Computed values

Formula & Symmetry & Case & Theory & Remark & Result \\
\hline
SrCu$_{2}$O$_{3}$ & Cmmm & at 3 GPa & optB88-vdW & - & DOS near E$_{F}$ (about ±0.2 eV) 0.313 states/eV per atom \\
NiAl3 & R-3m & - & PBEsol & - & DOS near E$_{F}$ (about ±0.2 eV) 0.283 states/eV per atom; ⟨v$_{F}$⟩ 7.154 10⁵ m/s \\
Re3C & Cmcm & on the lattice of Re3B & PBEsol & - & DOS near E$_{F}$ (about ±0.2 eV) 0.445 states/eV per atom \\
InAlAs2 & P-3m1 & on the lattice of GaAlAs2 & r2SCAN+D3(BJ) & - & DOS near E$_{F}$ (about ±0.2 eV) 0.236 states/eV per atom; ⟨v$_{F}$⟩ 6.591 10⁵ m/s \\
InSb$_{3}$Te$_{6}$ & R3m & - & PBE+D3(BJ) & doubtful & DOS near E$_{F}$ (about ±0.2 eV) 0.080 states/eV per atom \\
In2CTe & R3m & +2% biaxial strain in the (0001) plane & PBEsol & - & DOS near E$_{F}$ (about ±0.2 eV) 0.017 states/eV per atom; elastic strain energy 7.661 meV atom⁻¹; mean biaxial stress (tension positive) 2.478 GPa \\
W$_{2}$CuPt & Pmm2 & - & r2SCAN & - & DOS near E$_{F}$ (about ±0.2 eV) 0.482 states/eV per atom; ⟨v$_{F}$⟩ 4.354 10⁵ m/s \\
Zr$_{3}$TaC$_{4}$ & Pm$\bar{3}$m & - & LDA & - & DOS near E$_{F}$ (about ±0.2 eV) 0.209 states/eV per atom \\
WMoN$_{3}$F$_{3}$ & Cm & +1.2% biaxial strain in the (100) plane & PW91 & - & DOS near E$_{F}$ (about ±0.2 eV) 0.391 states/eV per atom \\
AuGaH4 & Cmmm & - & rev-vdW-DF2 & - & DOS near E$_{F}$ (about ±0.2 eV) 0.014 states/eV per atom \\
SrNiOTe & Cmcm & - & r2SCAN & doubtful & DOS near E$_{F}$ (about ±0.2 eV) 0.327 states/eV per atom \\
TiTaSiGe & Pmmn & +2.4% biaxial strain in the (100) plane & revPBE & - & DOS near E$_{F}$ (about ±0.2 eV) 0.457 states/eV per atom \\
Hf$_{2}$V$_{2}$Si$_{3}$Ge & Pm & - & r2SCAN+rVV10 & - & DOS near E$_{F}$ (about ±0.2 eV) 0.492 states/eV per atom \\
antiperovskite AuCa$_3$N & - & - & PBEsol+D3(BJ) & - & DOS near E$_{F}$ (about ±0.2 eV) 0.497 states/eV per atom \\
IrCoAgAl & F$\bar{4}$3m & - & r2SCAN & - & DOS near E$_{F}$ (about ±0.2 eV) 0.501 states/eV per atom; ⟨v$_{F}$⟩ 5.640 10⁵ m/s; spin polarization ratio near the Fermi energy -36.56 %; maximum atom-resolved spin moment 1.719 Bohr magnetons \\
PdFe$_{2}$ & C2/c & - & PBEsol & - & DOS near E$_{F}$ (about ±0.2 eV) 0.916 states/eV per atom; spin polarization ratio near the Fermi energy -68.49 %; maximum atom-resolved spin moment 2.718 Bohr magnetons \\
TiNb2S4Se2 & P-3m1 & - & optB88-vdW & - & DOS near E$_{F}$ (about ±0.2 eV) 0.498 states/eV per atom \\
WGe$_{2}$ & I4/mmm & +4.5% shear strain between [100] and [001] & PBE & - & DOS near E$_{F}$ (about ±0.2 eV) 0.273 states/eV per atom; ⟨v$_{F}$⟩ 4.830 10⁵ m/s; elastic strain energy 13.41 meV atom⁻¹; shear component of the stress tensor 6.252 GPa \\
TiCr$_{3}$N$_{2}$ & Imm2 & on the lattice of TiMo3N2 & LAK & doubtful & DOS near E$_{F}$ (about ±0.2 eV) 1.025 states/eV per atom \\
RhNiAl$_{2}$ & P4/mmm & at 1.5 GPa & RPBE & - & DOS near E$_{F}$ (about ±0.2 eV) 0.434 states/eV per atom; ⟨v$_{F}$⟩ 4.662 10⁵ m/s \\
CuBrI & P$\bar{4}$m2 & - & r2SCAN+rVV10 & - & DOS near E$_{F}$ (about ±0.2 eV) 1.069 states/eV per atom \\
FePtPdNi & Pmmm & - & WC & - & DOS near E$_{F}$ (about ±0.2 eV) 0.861 states/eV per atom; ⟨v$_{F}$⟩ 3.178 10⁵ m/s; spin polarization ratio near the Fermi energy -53.15 %; maximum atom-resolved spin moment 3.145 Bohr magnetons \\
Fe$_{6}$PtAu & P4/mmm & +1.5% uniaxial strain along [110] & PBE & - & DOS near E$_{F}$ (about ±0.2 eV) 0.968 states/eV per atom; spin polarization ratio near the Fermi energy -68.96 %; maximum atom-resolved spin moment 2.708 Bohr magnetons \\
Ni$_{2}$Cu$_{3}$ & R$\bar{3}$m & +3% uniaxial strain along [0001] & AM05 & - & DOS near E$_{F}$ (about ±0.2 eV) 0.694 states/eV per atom \\
SbGaAs$_{2}$ & P$\bar{4}$m2 & - & PW91 & - & DOS near E$_{F}$ (about ±0.2 eV) 0.468 states/eV per atom; ⟨v$_{F}$⟩ 4.841 10⁵ m/s \\
BiRuAl$_{2}$O$_{6}$ & R3 & at 5 GPa & SCAN & - & DOS near E$_{F}$ (about ±0.2 eV) 0.358 states/eV per atom; spin polarization ratio near the Fermi energy -99.94 %; maximum atom-resolved spin moment 0.751 Bohr magnetons \\
KPtS$_{6}$I & P312 & +1.5% biaxial strain in the (10-10) plane, other dimensions held & PBE & - & DOS near E$_{F}$ (about ±0.2 eV) 0.889 states/eV per atom \\
Co$_{2}$VSi & Fm$\bar{3}$m & - & WC & - & DOS near E$_{F}$ (about ±0.2 eV) 0.976 states/eV per atom; ⟨v$_{F}$⟩ 1.897 10⁵ m/s; spin polarization ratio near the Fermi energy 36.71 %; maximum atom-resolved spin moment 1.011 Bohr magnetons \\
LiAg$_{3}$Pd$_{2}$H$_{4}$ & Amm2 & - & rev-vdW-DF2 & - & DOS near E$_{F}$ (about ±0.2 eV) 0.129 states/eV per atom \\
RuTiSi$_{4}$ & R$\bar{3}$m & - & PBEsol & - & DOS near E$_{F}$ (about ±0.2 eV) 0.379 states/eV per atom \\
IrAg & Cmmm & - & PBEsol & - & DOS near E$_{F}$ (about ±0.2 eV) 1.101 states/eV per atom; ⟨v$_{F}$⟩ 3.807 10⁵ m/s \\
Co2FeAl & Fm-3m & +1% uniaxial strain along [001] & PBE & doubtful & DOS near E$_{F}$ (about ±0.2 eV) 0.255 states/eV per atom; spin polarization ratio near the Fermi energy 71.02 % \\